Calculated properties

When an O atom (bonded to 4 In; 2.72 Å from the defect) at interstitial H (charge -1; as a hydroxyl; nearest metals In at 2.5 Å, In at 2.5 Å, In at 2.8 Å, In at 3.0 Å and In at 3.3 Å) in In-Ga-O in the amorphous phase (In:Ga at. ratio 3:1) is calculated with HSE06 on r2SCAN geometries (remark: such values missed their lab check; a learned potential made the glass; it may ionize in a larger cell; metals trap two of the electrons, and in HSE06 such forms are almost never as stable as charge +1; includes a lasting rearrangement of the glass), the ¹⁷O quadrupole coupling constant (C_Q) is -1.91 MHz. When an O atom (bonded to 2 Ga and 1 Zn; 1.76 Å from the defect) at interstitial H (charge -1; as a hydroxyl; nearest metals Zn at 2.4 Å, Ga at 2.4 Å, Zn at 2.5 Å, Zn at 2.6 Å and Ga at 2.6 Å) in amorphous InGaZnO_x (In/Ga/Zn molar ratio 1/3/6) is calculated with HSE06 on r2SCAN geometries (remark: such values missed their lab check; a learned potential made the glass; metals trap two of the electrons, and in HSE06 such forms are almost never as stable as charge +1; includes a lasting rearrangement of the glass), the ¹⁷O quadrupole coupling constant (C_Q) is 5.08 MHz. When an O atom (bonded to 1 In, 1 Ga and 2 Zn; 2.80 Å from the defect) at an O vacancy holding one H (charge -1; as H on metal; the missing O was bonded to 2 In, 1 Ga and 1 Zn; nearest metals In at 1.8 Å, In at 2.2 Å, Ga at 2.4 Å, Zn at 2.8 Å and Zn at 3.4 Å) in amorphous In-Ga-Zn oxide (In:Ga:Zn = 2:1:3) is calculated with HSE06 on r2SCAN geometries (remark: such values missed their lab check; a learned potential made the glass; it may ionize in a larger cell; metals trap two of the electrons, and in HSE06 such forms are almost never as stable as charge +1; includes a lasting rearrangement of the glass), the ¹⁷O quadrupole coupling constant (C_Q) is 2.89 MHz. When an O atom (bonded to 2 Ga and 1 Zn at 1.85 to 1.95 Å) (the higher in coupling of 2 such) in amorphous Ga-Zn oxide (Ga:Zn = 1:1) (defect-free, quenched sample 8) is calculated with HSE06 on r2SCAN geometries (remark: such values missed their lab check; a learned potential made the glass), the ¹⁷O quadrupole coupling constant (C_Q) is 6.56 MHz. We ran r²SCAN on an O atom (bonded to 3 Ga; 3.08 Å from the defect) at interstitial H (charge -1; as H on metal; nearest metals In at 1.8 Å, In at 2.1 Å, In at 3.1 Å, Ga at 3.3 Å and Ga at 3.3 Å) in In-Ga-O in the amorphous phase (In:Ga at. ratio 1:1) (remark: such values missed their lab check; a learned potential made the glass; usually not the lowest form at this charge; includes a lasting rearrangement of the glass) and found that its ¹⁷O quadrupole coupling constant (C_Q) is 5.41 MHz and its asymmetry parameter η of the electric field gradient tensor is 0.62. When an O atom (bonded to 2 In and 1 Zn; 2.99 Å from the defect) at an O vacancy holding two H (charge +2; as one H on metal and a hydroxyl; the missing O was bonded to 3 In and 1 Zn; nearest metals In at 2.1 Å, In at 2.2 Å, Zn at 2.7 Å, In at 2.7 Å and Zn at 2.9 Å) in amorphous InGaZnO_x (In/Ga/Zn molar ratio 3/1/1) is calculated with LAK on r2SCAN geometries (remark: such values missed their lab check; a learned potential made the glass), the ¹⁷O quadrupole coupling constant (C_Q) is 3.96 MHz. We ran r²SCAN on an O atom (bonded to 1 Ga and 2 Zn; 3.82 Å from the defect) at an O vacancy (charge +2; the missing O was bonded to 4 Zn; nearest metals Zn at 2.2 Å, Zn at 2.5 Å, Zn at 2.6 Å, Ga at 3.3 Å and Ga at 3.6 Å) in amorphous InGaZnO_x (In/Ga/Zn molar ratio 1/1/2) (remark: such values missed their lab check; a learned potential made the glass) and found that its ¹⁷O quadrupole coupling constant (C_Q) is 3.53 MHz and its asymmetry parameter η of the electric field gradient tensor is 0.86. We ran HSE06 on r2SCAN geometries on an O atom (bonded to 2 Ga and 1 Zn; to 1 In, 1 Ga and 1 Zn without the defect; 3.65 Å from the defect) at an O vacancy holding two H (charge 0; as one H on metal and a hydroxyl; the missing O was bonded to 3 In; nearest metals In at 2.0 Å, In at 2.2 Å, In at 2.3 Å, Zn at 3.0 Å and In at 3.2 Å) in amorphous InGaZnO4 (remark: such values missed their lab check; a learned potential made the glass; includes a lasting rearrangement of the glass) and found that its ¹⁷O quadrupole coupling constant (C_Q) is 4.71 MHz. We ran r²SCAN on an O atom (bonded to 3 In and 1 Zn at 2.04 to 2.30 Å) in amorphous InGaZnO_x (In/Ga/Zn molar ratio 3/2/1) (non-defective cell, melt-quench realization 3) (remark: such values missed their lab check; a learned potential made the glass) and found that its ¹⁷O quadrupole coupling constant (C_Q) is -2.29 MHz and its asymmetry parameter η of the electric field gradient tensor is 0.59. We ran r²SCAN on an O atom (bonded to 1 Ga and 2 Zn; 3.42 Å from the defect) at interstitial H (charge -1; as a hydroxyl; nearest metals Zn at 2.4 Å, Ga at 2.6 Å, Zn at 2.6 Å, Ga at 2.6 Å and Zn at 3.0 Å) in Ga-Zn-O in the amorphous phase (Ga:Zn at. ratio 1:2) (remark: such values missed their lab check; a learned potential made the glass; metals trap two of the electrons, and in HSE06 such forms are almost never as stable as charge +1) and found that its ¹⁷O quadrupole coupling constant (C_Q) is 3.93 MHz and its asymmetry parameter η of the electric field gradient tensor is 0.49. When an O atom (bonded to 2 In and 1 Zn; to 3 In and 1 Zn without the defect; 3.60 Å from the defect) at interstitial H (charge -1; as a hydroxyl; nearest metals Zn at 2.4 Å, Zn at 2.5 Å, Zn at 2.6 Å, Zn at 2.8 Å and In at 3.3 Å) in In-Zn-O in the amorphous phase (In:Zn at. ratio 1:1) is calculated with LAK on r2SCAN geometries (remark: such values missed their lab check; a learned potential made the glass; it may ionize in a larger cell; metals trap two of the electrons, and in HSE06 such forms are almost never as stable as charge +1; the sign means little, as η is near 1), the ¹⁷O quadrupole coupling constant (C_Q) is -3.52 MHz. We ran HSE06 on r2SCAN geometries on an O atom (bonded to 2 In and 1 Ga; 2.49 Å from the defect) at interstitial H (charge -1; as H on metal; nearest metals In at 1.7 Å, Ga at 2.6 Å, In at 2.8 Å, In at 3.0 Å and In at 3.4 Å) in In-Ga-O in the amorphous phase (In:Ga at. ratio 2:1) (remark: such values missed their lab check; a learned potential made the glass; usually not the lowest form at this charge; includes a lasting rearrangement of the glass) and found that its ¹⁷O quadrupole coupling constant (C_Q) is 6.52 MHz. We ran LAK on r2SCAN geometries on an O atom (bonded to 1 In, 1 Ga and 1 Zn; 3.89 Å from the defect) at an O vacancy holding one H (charge -1; as H on metal; the missing O was bonded to 1 In, 1 Ga and 2 Zn; nearest metals Zn at 1.9 Å, Zn at 2.0 Å, Ga at 2.2 Å, In at 2.2 Å and Ga at 3.4 Å) in amorphous In-Ga-Zn oxide (In:Ga:Zn = 1:4:1) (remark: such values missed their lab check; a learned potential made the glass; metals trap two of the electrons, and in HSE06 such forms are almost never as stable as charge +1; includes a lasting rearrangement of the glass) and found that its ¹⁷O quadrupole coupling constant (C_Q) is 5.18 MHz. When an O atom (bonded to 2 Ga and 1 Zn; 3.68 Å from the defect) at an O vacancy (charge +2; the missing O was bonded to 2 Ga and 1 Zn; nearest metals Zn at 1.9 Å, Ga at 1.9 Å, Ga at 3.0 Å, Zn at 3.3 Å and Ga at 3.5 Å) in amorphous Ga-Zn oxide (Ga:Zn = 2:1) is calculated with LAK on r2SCAN geometries (remark: such values missed their lab check; a learned potential made the glass), the ¹⁷O quadrupole coupling constant (C_Q) is 4.89 MHz. When an O atom (neighbours In at 2.07 Å (which has 5 O), In at 2.21 Å (5 O), In at 2.26 Å (6 O), In at 2.28 Å (6 O); 2.63 Å from the defect) at interstitial H (charge -1; as H on metal; nearest metals In at 1.8 Å, In at 1.9 Å, Zn at 2.9 Å, In at 3.0 Å and In at 3.2 Å) in amorphous In-Zn oxide (In:Zn = 2:1) is calculated with HSE06 on r2SCAN geometries (remark: such values missed their lab check; a learned potential made the glass; usually not the lowest form at this charge), the ¹⁷O quadrupole coupling constant (C_Q) is 3.63 MHz and the asymmetry parameter η of the electric field gradient tensor is 0.58. When an O atom (bonded to 1 In and 3 Zn at 1.94 to 2.24 Å) (the lower in coupling of 2 such) in In-Zn-O in the amorphous phase (In:Zn at. ratio 1:5) (non-defective cell, melt-quench realization 5) is calculated with r²SCAN (remark: such values missed their lab check; a learned potential made the glass), the ¹⁷O quadrupole coupling constant (C_Q) is -1.92 MHz and the asymmetry parameter η of the electric field gradient tensor is 0.46. We ran LAK on r2SCAN geometries on an O atom (bonded to 3 Ga; 3.11 Å from the defect) at an O vacancy (charge 0; the missing O was bonded to 3 Ga; nearest metals Ga at 1.5 Å, Ga at 1.6 Å, Ga at 2.2 Å, Ga at 3.1 Å and Zn at 3.5 Å) in Ga-Zn-O in the amorphous phase (Ga:Zn at. ratio 5:1) (remark: such values missed their lab check; a learned potential made the glass) and found that its ¹⁷O quadrupole coupling constant (C_Q) is 2.26 MHz. When an O atom (bonded to 3 Ga; 2.89 Å from the defect) (the lower in coupling of 2 such) at interstitial H (charge -1; as a hydroxyl; nearest metals Ga at 2.5 Å, Ga at 2.6 Å, Ga at 2.9 Å, Ga at 3.2 Å and Ga at 3.2 Å) in amorphous-phase Ga$_2$O$_3$ is calculated with r²SCAN (remark: such values missed their lab check; a learned potential made the glass; it may ionize in a larger cell; metals trap two of the electrons), the ¹⁷O quadrupole coupling constant (C_Q) is 5.32 MHz and the asymmetry parameter η of the electric field gradient tensor is 0.41. We ran r²SCAN on an O atom (bonded to 2 In and 1 Zn; 3.27 Å from the defect) at two interstitial H from a split H2 (charge 0; as one H on metal and a hydroxyl; the metals nearest to either H are In at 1.8 Å, Zn at 2.3 Å, Zn at 2.4 Å, In at 2.8 Å and In at 2.8 Å) in In-Zn-O in the amorphous phase (In:Zn at. ratio 5:1) (remark: such values missed their lab check; a learned potential made the glass) and found that its ¹⁷O quadrupole coupling constant (C_Q) is 3.61 MHz and its asymmetry parameter η of the electric field gradient tensor is 0.11. When an O atom (bonded to 2 In and 2 Zn; 3.67 Å from the defect) at an O vacancy holding one H (charge -1; as H on metal; the missing O was bonded to 2 In and 2 Zn; nearest metals Zn at 1.8 Å, In at 1.9 Å, In at 1.9 Å, Zn at 2.5 Å and Zn at 3.1 Å) in amorphous InGaZnO_x (In/Ga/Zn molar ratio 5/1/6) is calculated with LAK on r2SCAN geometries (remark: such values missed their lab check; a learned potential made the glass; the structure isn't a minimum in HSE06; metals trap two of the electrons, and in HSE06 such forms are almost never as stable as charge +1), the ¹⁷O quadrupole coupling constant (C_Q) is 2.81 MHz. When an O atom (bonded to 4 In; 3.85 Å from the defect) at interstitial H (charge +1; as a hydroxyl; nearest metals In at 2.5 Å, In at 2.6 Å, Zn at 2.6 Å, In at 2.7 Å and Zn at 2.7 Å) in amorphous In-Ga-Zn oxide (In:Ga:Zn = 5:1:3) is calculated with HSE06 on r2SCAN geometries (remark: such values missed their lab check; a learned potential made the glass), the ¹⁷O quadrupole coupling constant (C_Q) is 1.99 MHz. When an O atom (bonded to 1 In and 2 Ga; 3.10 Å from the defect) at interstitial H (charge -1; as a hydroxyl; nearest metals Ga at 2.5 Å, In at 2.7 Å, Ga at 2.8 Å, Ga at 3.0 Å and In at 3.1 Å) in amorphous In-Ga oxide (In:Ga = 1:2) is calculated with HSE06 on r2SCAN geometries (remark: such values missed their lab check; a learned potential made the glass; metals trap two of the electrons, and in HSE06 such forms are almost never as stable as charge +1), the ¹⁷O quadrupole coupling constant (C_Q) is 4.62 MHz. We ran r²SCAN on an O atom (bonded to 3 Ga at 1.86 to 1.88 Å) (the 3rd highest in coupling of 3 such) in In-Ga-O in the amorphous phase (In:Ga at. ratio 1:5) (non-defective cell, melt-quench realization 4) (remark: such values missed their lab check; a learned potential made the glass) and found that its ¹⁷O quadrupole coupling constant (C_Q) is 5.40 MHz and its asymmetry parameter η of the electric field gradient tensor is 0.18. We ran r²SCAN on an O atom (bonded to 2 In and 2 Zn; 3.04 Å from the defect) at an O vacancy (charge +2; the missing O was bonded to 1 In and 2 Ga; nearest metals Ga at 2.3 Å, Ga at 2.4 Å, In at 2.6 Å, Zn at 2.8 Å and Ga at 3.1 Å) in amorphous InGaZnO_x (In/Ga/Zn molar ratio 2/3/1) (remark: such values missed their lab check; a learned potential made the glass; includes a lasting rearrangement of the glass) and found that its ¹⁷O quadrupole coupling constant (C_Q) is 1.46 MHz and its asymmetry parameter η of the electric field gradient tensor is 0.65.